HSE06 gives the (010) surface of PtBi2 (space group Pnnm) (10.2 Å film) a vacuum work function of 4.24 eV.
PBEsol gives the (100) surface plane of LaIrAl3 (space group I4mm) (4.3 Å thick layer) a vacuum work function of 3.11 eV.
PBEsol gives a (110) surface slab of HfTiCu (approx. thickness 11 Å, Pd instead of the outermost Cu) a vacuum work function of 4.13 eV.
r2SCAN+D3(BJ)+SOC gives the (11-20) surface of Zr3NbGa2C2 (space group P3m1) (4.9 Å film) a vacuum work function of 3.44 eV.
PBEsol gives the (100) surface of CaAuInGa (space group C2/m) (10.4 Å film) a vacuum work function of 3.20 eV.
HSE06 gives the (100) surface plane of Cu5Zn2Al (space group I4/mmm) (3.7 Å thick layer) (remark: doubtful) a vacuum work function of 4.21 eV.
rMS-RPBEl gives the (001) surface plane of BaRhIn2 (space group Cmcm) (4.0 Å thick layer) a vacuum work function of 3.08 eV.
HSE06 predicts that the (0001) surface of Ni3Au2In2 (space group R-3m) (13.3 Å film) (remark: doubtful) has a vacuum work function of 4.34 eV.
LDA gives the (11-20) surface plane of SrPdNiZn (space group R3m) (6.4 Å thick layer) a vacuum work function of 3.33 eV.
WC gives the (100) surface plane of ScHfCu (space group P4/nmm) (6.3 Å thick layer) a vacuum work function of 2.87 eV.
rMGGAC predicts that a (110) surface slab of PdAl2 (approx. thickness 15 Å, Cd instead of the outermost Al) has a vacuum work function of 4.06 eV.
r2SCAN gives the (100) surface of BaPtGa3 (space group I4mm) (13.4 Å film) a vacuum work function of 3.47 eV.
SOGGA predicts that the (110) surface plane of zircon-type PrCrO4 (5.1 Å thick layer) has a vacuum work function of 4.55 eV.
PBEsol predicts that the (11-20) surface plane of PdNi5 (space group P-6m2) (5.1 Å thick layer) has a vacuum work function of 4.67 eV.
MS1 gives the (001) surface plane of VP4 (space group C2/c) (10.8 Å thick layer) a vacuum work function of 5.03 eV.
r2SCAN gives the (100) surface plane of Ti2MoAl3 (space group Cmmm) (8.1 Å thick layer) a vacuum work function of 4.19 eV.
r2SCAN+rVV10 gives the (110) surface plane of PtNi5 (space group P4/mmm) (5.5 Å thick layer) a vacuum work function of 5.19 eV.
HSE06 gives the (010) surface plane of Ru3CuAl8 (space group Immm) (12.5 Å thick layer) (remark: doubtful) a vacuum work function of 3.34 eV.
HSE06 predicts that the (110) surface plane of Sc8C2O (space group C2/m) (11.2 Å thick layer) has a vacuum work function of 3.00 eV.
r2SCAN predicts that an As atom occupying a Se lattice site (As_Se) (site 1 of 2) in a sheet of ReSeTe (1-in-12 replacement) (remark: doubtful) has a vacuum work function of 4.93 eV.
r2SCAN gives the (100) surface plane of Au2AgIn (space group I-4m2) (4.1 Å thick layer) (remark: doubtful) a vacuum work function of 4.19 eV.
BLYP predicts that the (010) surface plane of Ti2VSi3 (space group Amm2) (9.3 Å thick layer) has a vacuum work function of 4.03 eV.
r2SCAN gives the (10-10) surface plane of PdPtSb2 (space group P-3m1) (7.1 Å thick layer) a vacuum work function of 4.72 eV.
r2SCAN+rVV10 gives the (0001) surface of Pt2NiCu9 (space group P-3m1) (12.5 Å film) (remark: doubtful: the k-mesh, or the interpolation on it, may be too coarse) a vacuum work function of 4.99 eV.
HSE06 gives the (010) surface plane of Sr6N2OF3 (space group C2/m) (5.6 Å thick layer) a vacuum work function of 2.28 eV.
TM predicts that the (100) surface plane of Mg2Ir2Si (space group P4/mbm) (6.1 Å thick layer) has a vacuum work function of 3.93 eV.
HSE06 predicts that a neutral missing Sb atom (v_Sb) in a sheet of TiSbSe4 (periodic cell with 36 atoms) has a vacuum work function of 5.70 eV.
HISS predicts that the (10-10) surface plane of Mg3La3PdAu2 (space group P-62m) (20.1 Å thick layer) has a vacuum work function of 2.89 eV.
optB88-vdW predicts that the (100) surface plane of Ni6SnTe2 (space group I4mm) (5.6 Å thick layer) has a vacuum work function of 4.76 eV.
PBEsol predicts that the (100) surface plane of Pd6CuAs (space group I4/mmm) (4.0 Å thick layer) has a vacuum work function of 4.98 eV.
r2SCAN gives the (100) surface of Mn4GaAl (space group Cmmm) (3.9 Å film) a vacuum work function of 4.55 eV.
r2SCAN+rVV10 predicts that the (100) surface plane of V3C (space group Pnma) (8.2 Å thick layer) has a vacuum work function of 3.76 eV.